First-principles data

Calculations on N interstitial near the SiO2/Si3N4 interface (5.6 Å from interface 1 in the amorphous SiO2 layer, with 1 O and 1 Si nearest neighbors at charge 0 versus 1 O and 2 Si at charge -1) with HSE06 (remark: one site in one model; this method missed its lab check) yield an E_t − E_v (0/-1), a-Si3N4 of 2.63 eV, an E_CBM(a-Si3N4) − ε(0/-1) of 1.82 eV, an E_t − E_v (0/-1), a-SiO2 of 5.02 eV and an E_CBM(a-SiO2) − ε(0/-1) of 2.46 eV.